First-principles data

The point defect Sr_Mg in MgZn3Se4 (space group P-43m, No. 215) (ordered phase of the alloy) was studied in DD-RSH-CAM, where its distance from the Sr atom to its nearest neighbour, Se (charge +2) equals 2.85 Å, its displacement of the Sr atom from the lattice site (charge +2) equals 1.81 Å, its distance from the Sr atom to its nearest neighbour, Se (charge 0) equals 2.85 Å and its displacement of the Sr atom from the lattice site (charge 0) equals 0.04 Å.